Simulation summary

When ZnBaGe (P6_3/mmc) is calculated with DFT-r2SCAN, the crystal density is 5.52 g/cm3, the energy relative to competing phases is -51 meV atom⁻¹, the cohesive energy E_c is 3.06 eV per atom and the DOS(E_F) is 0.17 per eV per atom.
We ran r²SCAN+rVV10 on VZr2SrN5 (Pnma) and found that its total magnetic moment per atom is 0.00 μ_B/atom.
We ran DFT-r2SCAN on the (104) surface of Sm2MoMn2FeGe4 (P-4m2) and found that its E_surf is 1.31 J m⁻².
We ran DFT-r2SCAN on Zr2InB2 (P-6m2) and found that its incompressibility is 145 GPa.